Formula  Symmetry  System  Theory  Remark  Result
Σ43 (761)[-111] symmetric tilt grain boundary in fcc Rh  -  -  PBEsol + Landauer transport  the same calculation in r2SCAN missed its lab check; a lower structure may exist; may depend on the cell's size  resistance-area product 0.282 fΩ m²; average electron reflection coefficient 39.4 %; G/A (Landauer) 1.396 ×10¹⁵ S/m²
near-interfacial V_O defect with one H atom added, a-SiO2 on a-InGaZnO4, model #2  -  0.5 angstroms inside the InGaZnO4 (amorphous) from interface 2  HSE  one site in one model; the defect moves or rebonds away from this site; a lower structure may be missing; the passivant doesn't stay bonded at the defect; includes a wider rearrangement of the stack; not checked against measurements  energy required to remove the H atom to a free atom, with the Fermi level at the VBM of amorphous InGaZnO4 4.88 eV; binding energy of H relative to a free H atom (positive if bound), Fermi level at midgap of amorphous InGaZnO4 3.57 eV
MgAl2O4  Fd-3m  decohesion between adjacent (311) planes, spinel structure, a cut that shares one atomic plane's atoms between the two sides, with O outermost on both sides  r²SCAN  this cut was chosen for its relaxed work, and a flat one may break fewer bonds  largest magnetic moment on any atom after rigid separation by 3.6 Å 0.24 μ_B
the gas-phase reaction Al(CH3CH(CH3)O)(CH3)2 → AlH(CH3)2 + CH3C(CH3)O  -  -  RPBE//PBE0-D3(BJ)  the same calculation in ωB97M-V missed its lab check  Δ_rH(298 K) 143.7 kJ mol⁻¹
amorphous Si2N2O surface terminated with 1.7 NH2, 3.4 OH and 3.4 NH groups per nm²  -  reaction O-H* + Hf(NMe2)4 → O-Hf(NMe2)3* + HNMe2 (with further changes of bonds; Hf(NMe2)4 = tetrakis(dimethylamido)hafnium), 1.18 nm² supercell  HSE06-D3(BJ)//r2SCAN+rVV10  r2SCAN+rVV10 missed its lab check on barriers; its edge-sharing tetrahedra may be unusually reactive; one patch of a glass that a learned potential made; the slab has a lower form  E_TS relative to the separated reactants -1.45 eV; highest barrier measured from an on-path minimum 0.23 eV
fluorinated monoclinic HfO2(-111), with 18.3 F per nm²  -  surface Hf atom (bonded to 3 O and 4 F, and to F of the adsorbate; 2.2 Å below the adsorbate-free surface's top heavy atom) beside reacted F2 (split into 2 × F (on Hf)), coverage 0.76 per nm²  PBEsol ΔSCF on r2SCAN+rVV10 geometries  its lab check passed, but had no case like this; the surface is metastable, as it has a lower form; its calibration, in a metal, may not carry over; other products may be lower; less sure for a transition metal in a compound  Hf 4f7/2 BE (vs. E_vac of the adsorbate-free surface, one-point calibration to experiment) 24.45 eV
gas-phase dissociative electron attachment e⁻ + GeMe2(NH2) → GeMe2⁻ + NH2  -  -  ωB97M-V//ωB97X-D3(BJ)  not checked against measurements  thermodynamic threshold (T = 0 K) 2.01 eV
CH2NH2* dissociation into CH2* and NH2* on Ir(111)  -  -  rev-vdW-DF2  this method missed its lab check  activation energy (E_a) relative to the adsorbed reactant state 1.85 eV
reaction CCHCHCHO* + O* → CCHCHCO* + OH* on the Ru(10-11) surface  -  -  optB88-vdW//rev-vdW-DF2  the same calculation in rev-vdW-DF2 missed its lab check  E_act vs. separately adsorbed reactants 1.53 eV
zinc blende Al0.75Sc0.25N with In on 2.08% of the cation sites  -  stress-free, one quasi-random Al35Sc12InN48 cell  r2SCAN+rVV10  -  effective coordination number around N 3.8; average bond length l_av of N 1.938 Å
CH3CH2CH2C on Ni/Si-terminated NiSi(111)  -  -  rev-vdW-DF2  -  net Bader charge of the adsorbate -1.60 e; Δφ on adsorption at 1.16 nm² per adsorbate -0.31 eV; highest adsorbate normal-mode frequency (harmonic approximation) 3013 1/cm
gas-phase reaction La(OiPr)3 → La(OH)(OiPr)2 + propene  -  -  transition-state theory on r2SCAN-D4//PBE0-D3(BJ)  not checked against measurements  base-10 logarithm of the high-pressure limiting rate constant (in s⁻¹) at 200 °C -16.2; base-10 logarithm of the high-pressure limiting rate constant (in s⁻¹) at 300 °C -11.0; base-10 logarithm of the high-pressure limiting rate constant (in s⁻¹) at 400 °C -7.4